First-principles data

compound & symmetry & case & functional & remark & enthalpy of formation [eV atom⁻¹] \\
\hline
Sr2RhCoSi2 & P-4m2 & - & DFT-LDA & doubtful: it includes the strain energy of another functional's geometry & -0.67 \\
VMo3B4 & Cmc21 & Cmc21 chemical order, 40% hetero-pairs & DFT (PBEsol) & - & -0.63 \\
Na3Cl2Br & P-3m1 & - & DFT (PBEsol) & - & -1.78 \\
Cd5Be2STe6 & Cm & - & DFT (PBEsol) & - & -0.38 \\
CaHfN2 & I41/amd & - & r2SCAN meta-GGA & - & -1.76 \\
CoCu5 & P2/m & - & DFT (PBEsol) & - & 0.08 \\
CO2 & P42/mnm & - & TPSS & - & 0.18 \\
IrNi3Cu6Al2 & P3m1 & - & DFT (PBEsol) & - & -0.12 \\
Ni3PdPt4Ga4 & Cm & - & SevenNet-l3i5 (machine-learned potential) & - & -0.42 \\
CaPO3 & R-3 & - & PBEsol+D3(BJ) & doubtful: it includes the strain energy of another functional's geometry & -2.24 \\
Rh4Co2In2BC & I4/mmm & - & r2SCAN meta-GGA & - & -0.21 \\
ordered Sn0.5Ge1.5C & P3m1 & - & RPA@r2SCAN & - & 0.59 \\
Y4CPb2 & I4/mmm & - & SCAN+rVV10 & doubtful: it includes the strain energy of another functional's geometry & -0.87 \\
Ti3NP & I4/mcm & - & r2SCAN meta-GGA & - & -1.27 \\
Ba4Zr3Te10 & I4/mmm & - & MACE-MPA-0 (machine-learned potential) & - & -1.22 \\
MoAlF6 & Fm-3m & - & DFT (PBEsol) & - & -2.81 \\
Sc5GaTe4 & I4/m & - & HSE06 hybrid DFT & doubtful: it includes the strain energy of another functional's geometry & -1.18 \\
Pd4Te3SeCl8 & Cm & - & rev-vdW-DF2 & - & -0.58 \\
RuGe2 & C2/m & - & r2SCAN meta-GGA & - & -0.23 \\
Al2B2P3N & P3m1 & - & r2SCAN+SOC & - & -0.56 \\
Pb3Sn3S2Se4 & P-3m1 & - & r2SCAN meta-GGA & - & -0.54 \\
Ca2LiGa3Al4 & P-4m2 & - & HSE06 hybrid DFT & - & -0.33 \\
ordered In2CS0.5Se0.5 & I-4 & - & MS2 & - & 0.17 \\
Cs2Li2NiPdSe4 & Pmm2 & - & r2SCAN meta-GGA & - & -0.84 \\